Simulation summary

a-In-Zn-O (cation ratio In:Zn = 2:1), Zn atom (bonded to 4 O; 3.42 Å from the defect) at interstitial H (charge -1; as a hydroxyl; nearest metals Zn at 2.3 Å, In at 2.5 Å, In at 2.7 Å, In at 2.8 Å and In at 2.9 Å) / r2SCAN (remark: such values missed their lab check; a learned potential made the glass; it may ionize in a larger cell; metals trap two of the electrons, and in HSE06 such forms are almost never as stable as charge +1) / ⁶⁷Zn C_Q 24.8 MHz / electric-field-gradient (EFG) asymmetry η 0.59
a-Ga-Zn-O (cation ratio Ga:Zn = 2:1), Zn atom (bonded to 5 O; to 6 O without the defect; 3.51 Å from the defect) at an O vacancy holding one H (charge -1; as H on metal; the missing O was bonded to 3 Ga; nearest metals Ga at 1.7 Å, Ga at 1.8 Å, Ga at 2.2 Å, Zn at 2.9 Å and Ga at 3.1 Å) / LAK on r2SCAN geometries (remark: such values missed their lab check; a learned potential made the glass; metals trap two of the electrons) / ⁶⁷Zn C_Q 23.4 MHz
a-Ga-Zn-O (cation ratio Ga:Zn = 1:2), Zn atom (bonded to 5 O; 3.54 Å from the defect) at an O vacancy holding one H (charge -1; as H on metal; the missing O was bonded to 1 Ga and 2 Zn; nearest metals Zn at 1.3 Å, Zn at 2.0 Å, Ga at 2.7 Å, Ga at 3.2 Å and Ga at 3.4 Å) / HSE06 on r2SCAN geometries (remark: such values missed their lab check; a learned potential made the glass; metals trap two of the electrons, and in HSE06 such forms are almost never as stable as charge +1) / ⁶⁷Zn C_Q -21.0 MHz
amorphous InGaZnO_x (In/Ga/Zn molar ratio 1/2/1), Zn atom (neighbours O at 2.03, 2.10, 2.11 and 2.13 Å; H at 1.61 Å; nearest metal Zn at 3.09 Å; 1.61 Å from the defect) at an O vacancy holding one H (charge -1; as H on metal; the missing O was bonded to 2 Ga and 1 Zn; nearest metals Ga at 1.4 Å, Ga at 2.1 Å, Zn at 2.6 Å, Ga at 2.9 Å and Ga at 3.1 Å) / HSE06 on r2SCAN geometries (remark: such values missed their lab check; a learned potential made the glass; it may ionize in a larger cell; metals trap two of the electrons, and in HSE06 such forms are almost never as stable as charge +1) / ⁶⁷Zn C_Q -26.5 MHz / electric-field-gradient (EFG) asymmetry η 0.69
amorphous InGaZnO_x (In/Ga/Zn molar ratio 1/3/6), Zn atom (bonded to 5 O at 1.96 to 2.28 Å), defect-free, melt-quenched sample 6 / r2SCAN (remark: such values missed their lab check; a learned potential made the glass; the sign means little, as η is near 1) / ⁶⁷Zn C_Q 15.6 MHz / electric-field-gradient (EFG) asymmetry η 0.96
a-In-Zn-O (cation ratio In:Zn = 1:1), Zn atom (neighbours O at 1.92, 1.94 and 1.95 Å; H at 1.65 Å; nearest metal In at 2.90 Å; 1.65 Å from the defect) at an O vacancy holding one H (charge +1; as H on metal; the missing O was bonded to 3 In and 1 Zn; nearest metals Zn at 1.8 Å, In at 2.2 Å, In at 2.3 Å, In at 2.8 Å and In at 2.9 Å) / r2SCAN (remark: such values missed their lab check; a learned potential made the glass) / ⁶⁷Zn C_Q -12.2 MHz / electric-field-gradient (EFG) asymmetry η 0.44
amorphous Ga-Zn oxide (Ga:Zn = 1:5), Zn atom (bonded to 4 O at 1.95 to 2.05 Å), defect-free, quenched sample 6 / r2SCAN (remark: such values missed their lab check; a learned potential made the glass) / ⁶⁷Zn C_Q -18.4 MHz / electric-field-gradient (EFG) asymmetry η 0.46
amorphous In-Zn oxide (In:Zn = 1:3), Zn atom (bonded to 4 O at 2.01 to 2.06 Å), defect-free, quenched sample 5 / r2SCAN (remark: such values missed their lab check; a learned potential made the glass) / ⁶⁷Zn C_Q 17.1 MHz / electric-field-gradient (EFG) asymmetry η 0.22
a-In-Zn-O (cation ratio In:Zn = 1:2), Zn atom (bonded to 4 O; 2.85 Å from the defect) at an O vacancy (charge +2; the missing O was bonded to 3 Zn; nearest metals Zn at 2.1 Å, Zn at 2.2 Å, Zn at 2.8 Å, Zn at 2.8 Å and Zn at 3.2 Å) / HSE06 on r2SCAN geometries (remark: such values missed their lab check; a learned potential made the glass; the sign means little, as η is near 1) / ⁶⁷Zn C_Q -21.8 MHz
amorphous In-Zn oxide (In:Zn = 5:1), Zn atom (bonded to 4 O; 3.68 Å from the defect) at interstitial H (charge -1; as a hydroxyl; nearest metals Zn at 2.5 Å, Zn at 2.7 Å, In at 2.8 Å, In at 2.8 Å and In at 2.9 Å) / LAK on r2SCAN geometries (remark: such values missed their lab check; a learned potential made the glass; it may ionize in a larger cell; metals trap two of the electrons, and in HSE06 such forms are almost never as stable as charge +1) / ⁶⁷Zn C_Q 21.4 MHz
a-Ga-Zn-O (cation ratio Ga:Zn = 1:1), Zn atom (bonded to 4 O; 2.44 Å from the defect) at an O vacancy (charge +2; the missing O was bonded to 1 Ga and 3 Zn; nearest metals Ga at 2.1 Å, Zn at 2.2 Å, Zn at 2.3 Å, Zn at 2.4 Å and Zn at 3.7 Å) / r2SCAN (remark: such values missed their lab check; a learned potential made the glass) / ⁶⁷Zn C_Q 44.2 MHz / electric-field-gradient (EFG) asymmetry η 0.49
a-In-Zn-O (cation ratio In:Zn = 1:5), Zn atom (bonded to 5 O; 3.28 Å from the defect) at an O vacancy with one H 2.3 Å away (charge -1; as H on metal; the missing O was bonded to 1 In and 4 Zn; the metals nearest to the vacant site are Zn at 1.5 Å, Zn at 1.7 Å, Zn at 2.0 Å, Zn at 2.4 Å and In at 2.4 Å) / LAK on r2SCAN geometries (remark: such values missed their lab check; a learned potential made the glass; it may ionize in a larger cell; metals trap two of the electrons, and in HSE06 such forms are almost never as stable as charge +1) / ⁶⁷Zn C_Q 17.6 MHz
amorphous InGaZnO_x (In/Ga/Zn molar ratio 2/1/2), Zn atom (bonded to 4 O at 1.95 to 2.12 Å), defect-free, melt-quenched sample 5 / HSE06 on r2SCAN geometries (remark: such values missed their lab check; a learned potential made the glass) / ⁶⁷Zn C_Q 19.9 MHz
amorphous Ga-Zn oxide (Ga:Zn = 5:1), Zn atom (bonded to 5 O at 1.91 to 2.39 Å), defect-free, quenched sample 7 / r2SCAN (remark: such values missed their lab check; a learned potential made the glass; the sign means little, as η is near 1) / ⁶⁷Zn C_Q -25.3 MHz / electric-field-gradient (EFG) asymmetry η 0.93
amorphous InGaZnO_x (In/Ga/Zn molar ratio 5/1/6), Zn atom (bonded to 5 O; 3.48 Å from the defect) at an O vacancy (charge +2; the missing O was bonded to 2 In and 2 Zn; nearest metals Zn at 2.1 Å, In at 2.2 Å, In at 2.3 Å, Zn at 2.4 Å and Zn at 3.2 Å) / r2SCAN (remark: such values missed their lab check; a learned potential made the glass) / ⁶⁷Zn C_Q 10.9 MHz / electric-field-gradient (EFG) asymmetry η 0.24
amorphous InGaZnO_x (In/Ga/Zn molar ratio 3/2/1), Zn atom (bonded to 4 O; 2.04 Å from the defect) at an O vacancy with one H 3.5 Å away (charge -1; as H on metal; the missing O was bonded to 1 Ga and 3 Zn; the metals nearest to the vacant site are Zn at 1.5 Å, Ga at 1.7 Å, Zn at 2.0 Å, In at 3.3 Å and Ga at 3.5 Å) / r2SCAN (remark: such values missed their lab check; a learned potential made the glass; metals trap two of the electrons, and in HSE06 such forms are almost never as stable as charge +1) / ⁶⁷Zn C_Q -16.4 MHz / electric-field-gradient (EFG) asymmetry η 0.45
amorphous InGaZnO_x (In/Ga/Zn molar ratio 1/3/2), Zn atom (bonded to 4 O; 2.28 Å from the defect) at an O vacancy (charge 0; the missing O was bonded to 2 In and 2 Zn; nearest metals Zn at 1.4 Å, In at 1.8 Å, Zn at 2.3 Å, In at 3.1 Å and Zn at 3.2 Å) / LAK on r2SCAN geometries (remark: such values missed their lab check; a learned potential made the glass) / ⁶⁷Zn C_Q -29.0 MHz
amorphous InGaZnO_x (In/Ga/Zn molar ratio 3/1/2), Zn atom (bonded to 4 O; 3.17 Å from the defect) at an O vacancy holding one H (charge -1; as H on metal; the missing O was bonded to 1 In and 2 Zn; nearest metals Zn at 1.8 Å, Zn at 2.0 Å, In at 2.1 Å, In at 3.3 Å and Ga at 3.4 Å) / HSE06 on r2SCAN geometries (remark: such values missed their lab check; a learned potential made the glass; it may ionize in a larger cell; metals trap two of the electrons, and in HSE06 such forms are almost never as stable as charge +1) / ⁶⁷Zn C_Q -32.2 MHz
amorphous In-Ga-Zn oxide (In:Ga:Zn = 2:1:3), Zn atom (neighbours O at 1.90, 1.91, 2.04, 2.19 and 2.43 Å; nearest metal Zn at 2.58 Å; 2.49 Å from the defect) at interstitial H (charge +1; as a hydroxyl; nearest metals Zn at 2.4 Å, Zn at 2.5 Å, In at 2.5 Å, Ga at 2.7 Å and In at 2.7 Å) / HSE06 on r2SCAN geometries (remark: such values missed their lab check; a learned potential made the glass; includes a lasting rearrangement of the glass) / ⁶⁷Zn C_Q 28.9 MHz / electric-field-gradient (EFG) asymmetry η 0.67
amorphous In-Ga-Zn oxide (In:Ga:Zn = 1:1:4), Zn atom (bonded to 4 O and 1 H; to 4 O without the defect; 1.67 Å from the defect) at interstitial H (charge -1; as H on metal; nearest metals Zn at 1.6 Å, Zn at 1.7 Å, Ga at 3.0 Å, Ga at 3.1 Å and Zn at 3.6 Å) / r2SCAN (remark: such values missed their lab check; a learned potential made the glass; usually not the lowest form at this charge) / ⁶⁷Zn C_Q -15.1 MHz / electric-field-gradient (EFG) asymmetry η 0.67